Simulation summary

compound, space group, system, functional, remark, result
GeSb₂S₄, R3̄m, ε_biax = +0.5% in the (0001) plane, r2SCAN, -, density of electronic states g(E) within roughly 0.2 eV on either side of the Fermi level 0.360 states/eV per atom
Cr3Ge, Pm-3m, -1.5% biaxial strain in the (111) plane, r2SCAN, "doubtful: the average over energy may be far from the value at the Fermi level itself, and can even change the other way", density of electronic states g(E) within roughly 0.2 eV on either side of the Fermi level 1.124 states/eV per atom
NbAs, P63/mmc, -, LAK, -, density of electronic states g(E) within roughly 0.2 eV on either side of the Fermi level 0.557 states/eV per atom
infinite-layer CaCuO₂, -, -, r2SCAN, -, density of electronic states g(E) within roughly 0.2 eV on either side of the Fermi level 0.172 states/eV per atom; mean Fermi speed 6.823 10⁵ m/s; Voigt–Reuss–Hill shear modulus 74.18 GPa; VRH Young's modulus 188.5 GPa; elastic stiffness constant C11 332.1 GPa; elastic stiffness constant C12 161.1 GPa
Ag₂CoSn, Fm3̄m, -, LDA, doubtful, density of electronic states g(E) within roughly 0.2 eV on either side of the Fermi level 1.035 states/eV per atom; mean Fermi speed 3.115 10⁵ m/s; spin polarisation in the vicinity of the Fermi level -56.42 %
CoAl₃, Pm3̄m, -, PBEsol, -, density of electronic states g(E) within roughly 0.2 eV on either side of the Fermi level 0.368 states/eV per atom
3C-Ag, -, -1% strain applied along the [001] axis, r2SCAN, -, density of electronic states g(E) within roughly 0.2 eV on either side of the Fermi level 0.262 states/eV per atom; mean Fermi speed 14.64 10⁵ m/s
TaNbN, P3m1, -0.5% strain applied along the [0001] axis, RPBE, -, density of electronic states g(E) within roughly 0.2 eV on either side of the Fermi level 0.371 states/eV per atom; mean Fermi speed 6.466 10⁵ m/s
L12 ScAl3, Pm-3m, +0.75% biaxial strain in the (001) plane, LDA, -, density of electronic states g(E) within roughly 0.2 eV on either side of the Fermi level 0.339 states/eV per atom; mean Fermi speed 6.946 10⁵ m/s
L12 TaRh3, Pm-3m, -, r2SCAN, -, density of electronic states g(E) within roughly 0.2 eV on either side of the Fermi level 0.494 states/eV per atom; mean Fermi speed 5.572 10⁵ m/s
MnNi₂Co, P3m1, -, r2SCAN, -, density of electronic states g(E) within roughly 0.2 eV on either side of the Fermi level 0.821 states/eV per atom; mean Fermi speed 3.036 10⁵ m/s; spin polarisation in the vicinity of the Fermi level -42.84 %; largest atomic spin magnetic moment 2.902 μ_B
Mn2P2S3Te3, -, "sheet, +4% biaxial strain in its plane", PW91, -, density of electronic states g(E) within roughly 0.2 eV on either side of the Fermi level 0.365 states/eV per atom; spin polarisation in the vicinity of the Fermi level 59.45 %; largest atomic spin magnetic moment 4.115 μ_B